Calculated properties

formula; symmetry; system; method; result
In4N3Sb; Pm, monoclinic; -; r²SCAN; ΔHf 0.16 eV/atom
BaCoIrCu; Cm, monoclinic; -; PBEsol; V/N 20.8 Å³ per atom
MnZn3Te4; P-42m; -0.8% biaxial strain in the (110) plane; LDA; theoretical band gap 1.11 eV
MgNbCu4; F-43m; -; r²SCAN; resistivity ρ at 300 K 44.5 μΩ-cm